Calculated properties

| Formula | Symmetry | Functional | Result |
|---|---|---|---|
| Gd₂CoAl₄Ge₂ | I4/mmm, no. 139 | DFT (r2SCAN) | electron occupation of the 5d subshell per gadolinium atom 2.4; centroid of the occupied Gd 5d PDOS (EF = 0) -2.59 eV; electron occupation of the 4f subshell per gadolinium atom 7.0; centroid of the occupied Gd 4f PDOS (EF = 0) -5.31 eV; electron occupation of the 3d subshell per cobalt atom 8.1; centroid of the occupied Co 3d PDOS (EF = 0) -1.95 eV |
| CaMgCu₂Si₂ | P3̄m1, no. 164 | DFT (r2SCAN) | bulk modulus 81 GPa |
| ScHfMo₄ | F4̄3m, no. 216 | DFT (r2SCAN) | perceptual lightness L* 85; a* (CIELAB colour) -3; colour coordinate b* 3; C*ab 5 |
| Hf₄V₂In₅ | P2/m, no. 10 | DFT (r2SCAN) | absolute value of the spin moment μS at the V site (SOC included) 1.71 Bohr magnetons |